With HSE06, we obtain for the N(C)–Sn(C) center in diamond (C) (charge 0, spin 1/2, about Cs symmetry, nucleus: C with 4 C at 1.49 to 1.56 Å, 1.49 Å from the atom with the most spin, mean of 2 alike) a smallest-magnitude principal component of the carbon-13 HFC tensor of -23.2 MHz, an intermediate-magnitude principal value of the ¹³C hyperfine tensor of -26.2 MHz, a ¹³C hyperfine tensor eigenvalue with the largest absolute value of -27.2 MHz and a core-polarization contribution to the ¹³C isotropic hyperfine coupling constant of 2.86 MHz.
With HSE06, we obtain for the Cl(C)–Ga(Si) center in 4H-SiC (4H polytype, charge -1, spin 1/2, on the hexagonal site of C and the hexagonal site of Si, about C1 symmetry, nucleus: C with 4 Si at 1.87 to 1.90 Å, 4.38 Å from the atom with the most spin) a smallest-magnitude principal component of the carbon-13 HFC tensor of 22.1 MHz, an intermediate-magnitude principal value of the ¹³C hyperfine tensor of 22.1 MHz, a ¹³C hyperfine tensor eigenvalue with the largest absolute value of 26.2 MHz and a core-polarization contribution to the ¹³C isotropic hyperfine coupling constant of -0.89 MHz.